Computed values

PBEsol + dilute-defect thermodynamics gives Ru2Al3 in I4/mmm (0.2 at.% excess Ru) (remark: the same calculation in r2SCAN missed its lab check on diffusion in compounds; a lower path may exist; uses lower magnetic states in which it wasn't relaxed) an in-plane (basal) effective diffusion activation energy for interstitial Ru at 300 °C, sum of formation and migration energies of 5.28 eV.